Calculated properties

MgCO3 (space group R32, rhombohedral) by r²SCAN -> ρ 2.89 g/cm3, E_hull (compound itself excluded from the hull) 83 meV per atom, cohesive energy per atom 5.70 eV atom⁻¹; vs expt.: MgCO3 (R-3c): cohesive energy = 2707.7 kJ/mol, or 5.6127 eV per atom (enthalpy of atomisation at 298 K); MgCO3 (magnesite, R-3c): density = 3 g/cm³ (288 to 293 K)
Ta3Si2 (space group P4/mbm, tetragonal) by r²SCAN -> ρ 12.74 g/cm3, E_hull (compound itself excluded from the hull) 44 meV per atom, cohesive energy per atom 7.25 eV atom⁻¹, electronic DOS g(EF) 0.57 per eV per atom